First-principles data

interstitial H near the interface of amorphous SiO2 on amorphous InGaZnO4 (model 2), 3.5 Å into the amorphous InGaZnO4 from interface 2, bonded to 1 O at charge +1, bonded to 1 Ga + 1 In at charge -1 / r²SCAN (remark: one site in one model; shallow levels aren't counted; its depth differs with its charge) / lowest-formation-energy charge state across the whole amorphous InGaZnO4 band gap: 1 e
hydrogen interstitial close to the amorphous Al2O3/amorphous InGaZnO4 interface, 2.2 Å into the amorphous InGaZnO4 from interface 2, bonded to 1 O at charge +1, bonded to 1 In at charge -1 / HISS (remark: one site in one model; shallow levels aren't counted) / lowest-formation-energy charge state across the whole amorphous InGaZnO4 band gap: 1 e